First-principles data

Task: estimate the r²SCAN+D3(BJ)-ATM result for ZnCd5O6 (C2/m, no. 12).
Answer: E_f -1.30 eV per atom

Task: estimate the r²SCAN result for copper-site chromium (Cr_Cu) in stannite-type SnZnCu2S4 (1 in 8).
Answer: lattice parameter a 5.424 Å, c-axis length 10.94 Å, average distance from the impurity site to the 4 nearest atoms 2.407 Å and lattice volume change on a per-atom basis 1.481 %

Task: estimate the r²SCAN+SOC result for nitrogen-site selenium (Se_N) (5-fold site) in Ta4N5 (I4/m, no. 87) (1 in 20).
Answer: density of states within about 0.4 eV of the Fermi energy 0.190 states/eV per atom

Q: What does LDA give for a (1 1 0)-oriented surface of MoYN3 (P21/m, no. 11) (6.0 Å film)?
A: The ionization energy is 5.84 eV.

Task: estimate the PBEsol result for Ta4V4Ga3Ge (P2/m).
Answer: bulk elastic modulus 198 GPa

Task: estimate the HSE06 result for neutral antisite gallium on the chromium sublattice (Ga_Cr) in GaCrTaC (P-6m2, no. 187) (32-atom cell) (remark: doubtful).
Answer: total spin magnetic moment of the cell 15.12 Bohr magnetons

Q: What does HSE06 give for neutral antisite copper on the silicon sublattice (Cu_Si) (5-fold site) in CuPd4Sr2Si3 (P-4m2, no. 115) (30-atom cell)?
A: The density of states within about 0.4 eV of the Fermi energy is 0.390 states/eV per atom.

Task: estimate the HSE06 result for a (1 0 0)-oriented surface of Cu3TiHf (P4/nmm, no. 129) (9.5 Å film).
Answer: density of states within about 0.2 eV of the Fermi energy 0.411 states/eV per atom

Q: What does HSE06 give for aluminum-site germanium (Ge_Al) in AlNiSc (P31m, no. 157) (1 in 9)?
A: The substitutional energy is -0.51 eV.

Q: What does PBEsol give for Mn6CN2 (P-31m)?
A: The bulk elastic modulus is 249 GPa.

Q: What does rev-vdW-DF2 give for a sheet of CoRe2O8 (P-3m1) (1 layer)?
A: The work function Φ is 7.00 eV.

Q: What does PBEsol give for Pd substituting for Pb (6-fold site) in Pb3O4 (P42/mbc) (1 in 12) (remark: doubtful: two programs disagree under PBEsol)?
A: The substitutional energy is 1.45 eV.

Q: What does HSE06 give for oxygen-site nitrogen (N_O) (site 1 of 4) in ZnCuP2O7 (C2, no. 5) (1 in 28)?
A: The calculated gap between the highest occupied and lowest unoccupied levels is 2.030 eV, the total spin magnetic moment of the cell is 5 Bohr magnetons and the largest atomic spin magnetic moment is 0.818 Bohr magnetons.

Q: What does r²SCAN give for nickel-site rhodium (Rh_Ni) in ilmenite TiNiO3 (1 in 8) (remark: not the ground state)?
A: The lattice parameter a is 5.036 Å, the c-axis length is 13.77 Å and the lattice volume change on a per-atom basis is 0.770 %.

Q: What does SOGGA give for a neutral Se-on-Te antisite (site 2 of 2) in Pb7S2Se2Te3 (P-1) (28-atom cell)?
A: The calculated largest gap near EF is 0.411 eV and the calculated gap between the highest occupied and lowest unoccupied levels is 0.411 eV.

Task: estimate the HISS result for a (1 0 0)-oriented surface of Al4Ni3Pt (I4/mmm, no. 139) (8.2 Å film).
Answer: work function Φ 4.89 eV

Task: estimate the r²SCAN result for tin-site scandium (Sc_Sn) in Sn6SiO8 (I-4m2, no. 119) (1 in 12).
Answer: lattice parameter a 7.255 Å, c-axis length 10.29 Å, average distance from the impurity site to the 2 nearest atoms 1.944 Å and lattice volume change on a per-atom basis -2.563 %

Q: What does BEEF-vdW give for GaFe2Si (P4/mmm, no. 123)?
A: The density of states within about 0.4 eV of the Fermi energy is 0.858 states/eV per atom and the largest atomic spin magnetic moment is 0.001 Bohr magnetons.

Task: estimate the HSE06 result for a (0 1 0)-oriented surface of Zn2MgTe3 (Cc, no. 9) (13.2 Å film).
Answer: electron affinity χ 3.11 eV

Task: estimate the PBEsol result for the neutral scandium vacancy (V_Sc) (next to 8 Pd and 6 Sc) in Pd3IrSc4 (P4/mmm, no. 123) (32-atom cell, from the pure elements) (remark: doubtful).
Answer: ΔEf 2.49 eV

Task: estimate the HSE06 result for tantalum-site iron (Fe_Ta) in a sheet of TaHfS3Se (1 in 6) (remark: doubtful).
Answer: work function Φ 5.22 eV

Q: What does r²SCAN give for a (1 1 0)-oriented surface of AuKRbAs (Ama2, no. 40) (12.1 Å film) (remark: doubtful: it includes the strain energy of another functional's geometry)?
A: The surface formation energy is 0.54 J/m^2.

Q: What does HSE06 give for Mg2NF (Fd-3m, no. 227)?
A: The calculated energy band gap is 2.19 eV.

Task: estimate the r²SCAN+rVV10+SOC result for WNb2S6 (C2/m, no. 12) (remark: doubtful: it includes the strain energy of another functional's geometry).
Answer: E_f -1.08 eV per atom